Calculations on a V_Al (q = 0) center (site 1 of 3) in ordered Na0.75Li0.25AlO2 [#5] (calculated in a cell of 32 atoms) with r2SCAN meta-GGA yield a theoretical largest gap near EF of 3.647 eV and a theoretical gap between the highest occupied and lowest unoccupied levels of 0.188 eV.
With PBEsol+D3, we obtain for a Hg_Al center in ordered In0.5GaAl0.5O3 [#146] (on 1 of 4 sublattice sites) (remark: doubtful: it includes the strain energy of another functional's geometry) an energy of substitution of 8.87 eV.
With DFT (PBEsol), we obtain for the (100) surface plane of O5 P1 Ta1 [#129] (film thickness 6.5 Å) a surface energy per unit area of 1.19 J/m^2.
With r2SCAN+D3(BJ), we obtain for ordered Ga0.5Al0.5 [#39] a density of states within about 0.2 eV of the Fermi energy of 0.146 states/eV per atom.
With HSE06@PBE, we obtain for an Y_La (q = 0) center in Al2 La1 O6 Y1 [#155] (calculated in a cell of 40 atoms) a theoretical largest gap near EF of 6.858 eV and a theoretical gap between the highest occupied and lowest unoccupied levels of 6.858 eV.
Calculations on the (110) surface plane of Pb6 S3 Se1 Te2 [#10] (film thickness 3.8 Å) with DFT-LDA (remark: doubtful: it includes the strain energy of another functional's geometry) yield a surface energy per unit area of 0.63 J/m^2.
Calculations on a sheet of Ga4SeS3 with DFT (PBE) yield an enthalpy of mixing from the two-dimensional end members GaSe and GaS of the same structure type of 4.394 meV/atom.
With PBE0@PBE, we obtain for the (11-20) surface plane of Mg1 Pb1 S1 Se1 [#160] (film thickness 8.1 Å) a CBM depth below vacuum of 2.74 eV.